1. InGa3Te10 (space group Cm): PET-MAD-S 1.6+D3(BJ) (machine-learned potential) modulus of rigidity (Hill average) 11.31 GPa, E$_{VRH}$ 28.16 GPa, Γ-point frequency of the computational cell's topmost phonon branch 247.4 cm^-1, ν$_{VRH}$ 0.245